## reactant-side complex (gas-phase oxidative addition, CuCl + N₂H₄ → Cu(NH₂)₂Cl), singlet state
PBE0-D3(BJ)//ωB97X-D3(BJ) results
remark: not checked against measurements
enthalpy at 298 K relative to the separated reactants: -161.0 kJ/mol

## the reactant complex of the gas-phase oxidative addition Ru(Me-amd)2(CO) + HCl → RuH(Me-amd)2Cl(CO), singlet; Me-amd: N,N'-dimethylacetamidinate
PW6B95-D3(BJ)//ωB97X-D3(BJ) results
remark: not checked against measurements
enthalpy at 298 K relative to the separated reactants: -21.7 kJ/mol

## reactant complex of the gas-phase reaction HfCpCl3 + Si(O)(OSiH3)2 → Hf(OSiCl(OSiH3)2)CpCl2, singlet; second reactant: a molecular model of a silanone, which is an Si=O; surface modeled: silica
PW6B95-D3(BJ)//ωB97X-D3(BJ) results
remark: not checked against measurements
enthalpy at 298 K relative to the separated reactants: -101.1 kJ/mol

## complex formed between ZnCl₂ and CH₃ prior to the gas-phase abstraction yielding ZnCl and CH₃Cl, calculated as a doublet
PBE0-D3(BJ)//ωB97X-D3(BJ) results
remark: not checked against measurements
enthalpy at 298 K relative to the separated reactants: -30.0 kJ/mol

## product complex of the gas-phase protolysis Cu(hfac)(vtms) + HCl → Cu(vtms)Cl + Hhfac, singlet; Hhfac: hexafluoroacetylacetone (enol), hfac: hexafluoroacetylacetonate, vtms: vinyltrimethylsilane, SiC5H12
PW6B95-D3(BJ)//ωB97X-D3(BJ) results
remark: not checked against measurements
enthalpy at 298 K relative to the separated reactants: -22.6 kJ/mol

## reactant complex of the gas-phase abstraction Pt(acac)2 + H → Pt(CH3C(O)CHC(CH2)O)(acac) + H2, doublet; acac: acetylacetonate
PW6B95-D3(BJ)//ωB97X-D3(BJ) results
remark: not checked against measurements
enthalpy at 298 K relative to the separated reactants: -45.4 kJ/mol

## encounter complex for gas-phase conversion of SnCl₂ and AlH₃ into SnHCl and AlH₂Cl by ligand exchange, singlet state
PBE0-D3(BJ)//ωB97X-D3(BJ) results
remark: not checked against measurements
enthalpy at 298 K relative to the separated reactants: -30.0 kJ/mol

## post-reaction complex of the gas-phase protolysis GaF₃ + HCl → GaClF₂ + HF, singlet state
PBE0-D3(BJ)//ωB97X-D3(BJ) results
remark: not checked against measurements
enthalpy at 298 K relative to the separated reactants: -85.1 kJ/mol

## an intermediate of the gas-phase ligand exchange Ir(acac)(cod) + AlH3 → IrH(cod) + AlH2(acac), singlet, with both the old and the new bonds; acac: acetylacetonate, cod: 1,5-cyclooctadiene
ωB97M-V//ωB97X-D3(BJ) results
remark: not checked against measurements
enthalpy at 298 K relative to the separated reactants: -169.2 kJ/mol

## reactant complex of the gas-phase reaction Si(CH3)3(N(CH3)2) + Si(OH)2(OSiH3)2 → Si(CH3)3(OSi(OH)(OSiH3)2) + HN(CH3)2, singlet; second reactant: a molecular model of a geminal silanol; surface modeled: silica
PBE0-D3(BJ)//ωB97X-D3(BJ) results
remark: not checked against measurements
enthalpy at 298 K relative to the separated reactants: -53.4 kJ/mol

## intermediate species in the gas-phase formation of Rh(SiH₃)(CO)₄ from RhH(CO)₄ and SiH₂ via insertion, singlet, both breaking and forming bonds present
PW6B95-D3(BJ)//ωB97X-D3(BJ) results
remark: not checked against measurements
enthalpy at 298 K relative to the separated reactants: -77.9 kJ/mol

## post-reaction complex of the ligand exchange TiF₄ + Si₂H₆ → TiHF₃ + SiH₃SiH₂F in the gas phase, singlet state
PBE0-D3(BJ)//ωB97X-D3(BJ) results
remark: not checked against measurements
enthalpy at 298 K relative to the separated reactants: 66.0 kJ/mol